crystal; space group; method; remark; result
Sb2Te3(0001) [R-3m] with a CsICl2(11-20) [R-3m] overlayer; -; r2SCAN+rVV10; -; "interface separation energy 0.227 J m-2; minimum atom–atom distance between film and substrate 3.88 angstrom; interface dipole 0.0292 eV"
Si0.6Sr0.4O0.97N0.42/GaN stack; -; r2SCAN with hybrid band edges; a learned potential made the glass; hole barrier height 0.361 eV
NbWNi6; Pmm2; r2SCAN meta-GGA; -; "crystal density 11.07 g/cm³; signed distance to the hull of all other phases (positive above) -5 meV/atom; cohesive energy 5.47 eV/atom; DOS(EF) 0.58 per eV per atom"
K2Se3(110) [Cmc21]/HfSe2(0001) [P-3m1]; -; r2SCAN+rVV10 with HSE06 band edges; -; "VBM of the film relative to the substrate 0.390 eV; CBM of the film relative to the substrate 0.875 eV"